* Cs2TlAlCl6 (#225), +1.5% equibiaxial strain in (111), other strain components zero: DFT-HSE06 (remark: doubtful) me* 0.46 m_e
* Y2Mn3NiSi4 (#115): DFT-HSE06 (remark: doubtful) E_f -0.63 eV per atom
* Hf2TaSe3Te3 (#156): TM DOS within ~0.2 eV of EF 0.416 states/eV per atom
* Y3Au2Al7 (R-3m): DFT-r2SCAN volume 19.2 Å^3/atom
* Rh4Ni3PtGe4 (#215), under an applied pressure of 9 GPa: DFT-HSE06 DOS within ~0.4 eV of EF 0.331 states/eV per atom
* Si (Pm-3m): PET-OMAD-S (machine-learned potential) shear modulus (VRH average) 39.27 GPa, polycrystalline Young's modulus (Hill) 104.1 GPa, elastic stiffness constant C11 240.6 GPa, elastic stiffness constant C12 28.63 GPa, elastic stiffness constant C44 17.18 GPa, isotropic Poisson ratio (VRH) 0.325 [experiment: Si (Fd-3m): shear modulus 65.97 GPa (298 K), Young's modulus 169 GPa (along cantilever length), Poisson's ratio 0.223]
* C4H12Br4FeAs (#216), +1.5% [001]/[110] shear strain: r2SCAN+D3(BJ) hole effective mass (harmonic mean over directions) 1.215 m_e, maximum atom-resolved spin moment 3.859 μB, strain energy 0.051 meV atom⁻¹, shear stress 0.070 GPa
* PdNiF6 (#148), AFM ↑↓↑↓: r2SCAN0 magnetization M 0.00 μB/atom [experiment: PdNiF6 (LiSbF6 type, R-3): saturation moment per atom 0.177 μB (4.2 K, magnetization vs 1/H)]
* CoAl2 (#225): DFT-HSE06 DOS within ~0.2 eV of EF 0.470 states/eV per atom, ⟨vF⟩ 7.838 10⁵ m/s
* MgHg2Te3 (#44): DFT-HSE06 calculated electronic band gap 1.03 eV
* MgZn6S6Se (#160), (0001) plane strained biaxially by -2%: DFT-r2SCAN hole effective mass (harmonic mean over directions) 0.457 m_e, strain energy 8.110 meV atom⁻¹, average of the two in-plane principal stresses (tension taken as positive) -3.160 GPa
* CdV2Se4 (#12): PET-OMat-S (machine-learned potential) min. optical phonon freq. at Γ (imag. as negative) 41.31 cm-1